{"compound": "thermal ALD of Ir on Ir(211) from Ir(CH2CHCHCH2)Cp, then O2, then H2", "system": "doses: 10 Pa for 2 s then 100 Pa for 10 s then 100 Pa for 10 s, with 5 s purges", "method": "a mean-field microkinetic model on r2SCAN+rVV10//rev-vdW-DF2 (worse than guessing on published processes)", "remark": "this model missed its lab check; every site acts as a step edge in the model; the precursor already loosens a ligand as it lands; the model has no sink for the precursor's carbon, so any that stays limits growth; no sign that the precursor is stable", "highest temperature of the ALD window (scanned from 50 to 400 °C) [°C]": 400}
{"compound": "thermal ALD of Rh on Rh(211) using CpRh(butadiene) followed by O2 and then H2", "system": "doses: 10 Pa for 2 s then 100 Pa for 10 s then 100 Pa for 10 s, with 5 s purges", "method": "a mean-field microkinetic model on optB88-vdW//rev-vdW-DF2 (worse than guessing on published processes)", "remark": "this model missed its lab check; every site acts as a step edge in the model; the precursor already loosens a ligand as it lands; the model has no sink for the precursor's carbon, so any that stays limits growth; no sign that the precursor is stable; saturation is unsure, as dense layers rebuild the surface", "highest temperature of the ALD window (scanned from 50 to 400 °C) [°C]": 400}